Computed values

At the DFT-r2SCAN level, orthorhombic Co4Ge2Hf3Si2 (Immm, orthorhombic) (remark: metallic, and in good metals electrons carry most of the heat) shows a B/G ratio of 1.57, a P-wave velocity VP of 5.65 km/s, a sound velocity vT (shear mode) of 3.32 km/s, a Debye-averaged speed of sound of 3.68 km/s, a θ_Debye of 453 K and a theoretical minimum κL of 1.2 W m⁻¹ K⁻¹.
According to r2SCAN+U, orthorhombic O9P2V2Zn (Pnma, orthorhombic) has a B/G ratio of 1.80, a P-wave velocity VP of 6.06 km/s, a sound velocity vT (shear mode) of 3.42 km/s, a Debye-averaged speed of sound of 3.81 km/s, a θ_Debye of 504 K and a theoretical minimum κL of 1.4 W m⁻¹ K⁻¹.
At the DFT-r2SCAN level, tetragonal Fe2MnRu (I4/mmm, tetragonal) (remark: metallic, and in good metals electrons carry most of the heat) shows a B/G ratio of 2.24, a P-wave velocity VP of 5.35 km/s, a sound velocity vT (shear mode) of 2.83 km/s, a Debye-averaged speed of sound of 3.17 km/s, a θ_Debye of 403 K and a theoretical minimum κL of 1.1 W m⁻¹ K⁻¹.
At the DFT-r2SCAN level, orthorhombic PtRu5Y6 (Immm, orthorhombic) (remark: metallic, and in good metals electrons carry most of the heat) shows a B/G ratio of 2.33, a P-wave velocity VP of 4.68 km/s, a sound velocity vT (shear mode) of 2.44 km/s, a Debye-averaged speed of sound of 2.73 km/s, a θ_Debye of 301 K and a theoretical minimum κL of 0.73 W m⁻¹ K⁻¹.
At the DFT-r2SCAN level, monoclinic C5Ti5W (C2/m, monoclinic) (remark: metallic, and in good metals electrons carry most of the heat) shows a B/G ratio of 1.44, a P-wave velocity VP of 8.49 km/s, a sound velocity vT (shear mode) of 5.10 km/s, a Debye-averaged speed of sound of 5.64 km/s, a θ_Debye of 755 K and a theoretical minimum κL of 2.1 W m⁻¹ K⁻¹.
According to DFT-r2SCAN, BaMgGe2 (Pnma) (remark: metallic, and in good metals electrons carry most of the heat) has a B/G ratio of 1.42, a P-wave velocity VP of 4.22 km/s, a sound velocity vT (shear mode) of 2.55 km/s, a Debye-averaged speed of sound of 2.82 km/s, a θ_Debye of 283 K and a theoretical minimum κL of 0.59 W m⁻¹ K⁻¹.
At the r2SCAN+U level, CaMn4Si5O15 (P-1) shows a B/G ratio of 2.16, a P-wave velocity VP of 6.96 km/s, a sound velocity vT (shear mode) of 3.72 km/s, a Debye-averaged speed of sound of 4.16 km/s, a θ_Debye of 544 K and a theoretical minimum κL of 1.5 W m⁻¹ K⁻¹.
At the r2SCAN+rVV10 level, Hf(HPO4)2·H2O (P21/c) shows a B/G ratio of 0.87, a P-wave velocity VP of 4.00 km/s, a sound velocity vT (shear mode) of 2.70 km/s, a Debye-averaged speed of sound of 2.94 km/s, a θ_Debye of 399 K and a theoretical minimum κL of 1.1 W m⁻¹ K⁻¹.
At the r2SCAN+U level, mawbyite (As2Fe2H2O10Pb) shows a B/G ratio of 2.04, a P-wave velocity VP of 5.43 km/s, a sound velocity vT (shear mode) of 2.96 km/s, a Debye-averaged speed of sound of 3.30 km/s, a θ_Debye of 434 K and a theoretical minimum κL of 1.2 W m⁻¹ K⁻¹.
At the DFT-r2SCAN level, rhombohedral CuNiPt2 (R-3m, rhombohedral) (remark: metallic, and in good metals electrons carry most of the heat) shows a B/G ratio of 2.55, a P-wave velocity VP of 4.60 km/s, a sound velocity vT (shear mode) of 2.34 km/s, a Debye-averaged speed of sound of 2.62 km/s, a θ_Debye of 327 K and a theoretical minimum κL of 0.91 W m⁻¹ K⁻¹.
According to r2SCAN+rVV10, tetragonal BiLa8Sb5 (I-4, tetragonal) (remark: metallic, and in good metals electrons carry most of the heat) has a B/G ratio of 1.83, a P-wave velocity VP of 3.63 km/s, a sound velocity vT (shear mode) of 2.04 km/s, a Debye-averaged speed of sound of 2.27 km/s, a θ_Debye of 211 K and a theoretical minimum κL of 0.42 W m⁻¹ K⁻¹.
At the r2SCAN+U level, triclinic Ca7Mn5O23SrTi3 (P1, triclinic) (remark: metallic, and in good metals electrons carry most of the heat) shows a B/G ratio of 1.96, a P-wave velocity VP of 8.03 km/s, a sound velocity vT (shear mode) of 4.42 km/s, a Debye-averaged speed of sound of 4.93 km/s, a θ_Debye of 655 K and a theoretical minimum κL of 1.9 W m⁻¹ K⁻¹.
According to DFT-r2SCAN, NdZnTl (P63/mmc) (remark: metallic, and in good metals electrons carry most of the heat) has a B/G ratio of 1.40, a P-wave velocity VP of 3.71 km/s, a sound velocity vT (shear mode) of 2.24 km/s, a Debye-averaged speed of sound of 2.48 km/s, a θ_Debye of 254 K and a theoretical minimum κL of 0.54 W m⁻¹ K⁻¹.
At the DFT-r2SCAN level, monoclinic O12P4Ti (C2/c, monoclinic) shows a B/G ratio of 0.86, a P-wave velocity VP of 5.13 km/s, a sound velocity vT (shear mode) of 3.46 km/s, a Debye-averaged speed of sound of 3.78 km/s, a θ_Debye of 483 K and a theoretical minimum κL of 1.2 W m⁻¹ K⁻¹.
At the DFT-r2SCAN level, monoclinic HfO8SrV2 (C2/m, monoclinic) shows a B/G ratio of 1.77, a P-wave velocity VP of 4.76 km/s, a sound velocity vT (shear mode) of 2.71 km/s, a Debye-averaged speed of sound of 3.01 km/s, a θ_Debye of 361 K and a theoretical minimum κL of 0.92 W m⁻¹ K⁻¹.
At the DFT-r2SCAN level, NbFeP2 (Pnma) (remark: metallic, and in good metals electrons carry most of the heat) shows a B/G ratio of 1.49, a P-wave velocity VP of 6.97 km/s, a sound velocity vT (shear mode) of 4.15 km/s, a Debye-averaged speed of sound of 4.59 km/s, a θ_Debye of 568 K and a theoretical minimum κL of 1.5 W m⁻¹ K⁻¹.